Calculated properties

- reaction Al(N(CH3)2)(EtCp)* → Al(EtCp)* + N(CH3)2* on Al/Ni-terminated NiAl(110): optB88-vdW//rev-vdW-DF2 (remark: the same calculation in rev-vdW-DF2 missed its lab check) activation energy from the adsorbed reactant 0.70 eV
- the reaction CHC* → C2* + H* on Ni/Si-terminated NiSi(111): RPBE//rev-vdW-DF2 (remark: the surface itself rearranges) activation energy from the adsorbed reactant 1.13 eV
- the reaction CH3NH2* → CH3* + NH2* on Mo(110): RPBE//rev-vdW-DF2 (remark: a lower path, on which other bonds change too, may exist; probably too high; only an estimate, as no saddle converged) activation energy from the adsorbed reactant 1.76 eV, saddle-point energy with respect to the gaseous reactant 1.11 eV
- CH₃N(CH)CH₂CH₂N(CH₂)CH₃* → CH₃N(C)CH₂CH₂N(CH₂)CH₃* + H* on Al/Co-terminated CoAl(110): optB88-vdW//rev-vdW-DF2 (remark: the same calculation in rev-vdW-DF2 missed its lab check) activation energy from the adsorbed reactant 0.26 eV
- reaction Al(CH3CH(CH2)CH3)I* → AlI* + CH3CH(CH2)CH3* on Al-terminated θ-CuAl2(001): optB88-vdW//rev-vdW-DF2 (remark: the same calculation in rev-vdW-DF2 missed its lab check) activation energy from the adsorbed reactant 0.60 eV
- reaction Ru(C2H5)Cp(CO)2* → Ru(CH3CH)Cp(CO)2* + H* on Ru(10-15): RPBE//rev-vdW-DF2 activation energy from the adsorbed reactant 0.24 eV, saddle-point energy with respect to the gaseous reactant -0.45 eV
- H transfer from adsorbed MoO(OH) to the Mo/Si-terminated tetragonal MoSi₂(110) surface to give MoO₂* and H*: RPBE//rev-vdW-DF2 activation energy from the adsorbed reactant 0.91 eV
- decomposition of MoNF₃* to MoF₃* + N* on the Mo/N-terminated (001) surface of β-Mo₂N: rev-vdW-DF2 (remark: this method missed its lab check) activation energy from the adsorbed reactant 1.97 eV
- dissociation of adsorbed SiCl₂OH into SiClOH* and Cl* on Si-terminated t-WSi₂(112) (tetragonal): r²SCAN+rVV10//rev-vdW-DF2 (remark: the same calculation in rev-vdW-DF2 missed its lab check; the saddle is mainly another motion than the bond's breaking) activation energy from the adsorbed reactant 0.33 eV
- Rh(C₂H₅)F* → Rh(C₂H₅)* + F* on Al/Rh-terminated RhAl(110): RPBE//rev-vdW-DF2 activation energy from the adsorbed reactant 0.23 eV
- the reaction AlH3I* → AlH2I* + H* on Al-terminated Al3Ta(110): RPBE//rev-vdW-DF2 activation energy from the adsorbed reactant 0.20 eV
- SiI₃CH₂CHCH₂* → CH₂CHCH₂* + SiI₃* over the Si-terminated (011) facet of IrSi (b < a < c): optB88-vdW//rev-vdW-DF2 (remark: the same calculation in rev-vdW-DF2 missed its lab check) activation energy from the adsorbed reactant 0.74 eV, saddle-point energy with respect to the gaseous reactant -0.75 eV
- transfer of the cyclic ligand from Ru(cyclo[C(CHCH₃)CHCHCHCH])* to the Al-terminated RuAl(100) surface, leaving a bare Ru adatom: RPBE//rev-vdW-DF2 (remark: DFT didn't follow the whole path; the saddle is mainly another motion than the bond's breaking) activation energy from the adsorbed reactant 1.20 eV
- elementary step SiH₂Br₂* → SiHBr₂* + H* over the silicon-terminated (021) facet of C49-phase TiSi₂ (axis convention a < c < b): rev-vdW-DF2 (remark: this method missed its lab check; DFT didn't follow the whole path) activation energy from the adsorbed reactant 0.15 eV, saddle-point energy with respect to the gaseous reactant -0.25 eV
- AlCl* dissociation to Al* and Cl* on the Ni(111) surface: optB88-vdW//rev-vdW-DF2 (remark: the same calculation in rev-vdW-DF2 missed its lab check) activation energy from the adsorbed reactant 0.88 eV, saddle-point energy with respect to the gaseous reactant -2.03 eV
- the reaction SiBr3I* → SiBr3* + I* on Si-terminated TiSi(210) (axes b < c < a): r²SCAN+rVV10//rev-vdW-DF2 (remark: the same calculation in rev-vdW-DF2 missed its lab check; it probably has a faster way to split; DFT didn't follow the whole path) activation energy from the adsorbed reactant 0.23 eV, saddle-point energy with respect to the gaseous reactant -0.71 eV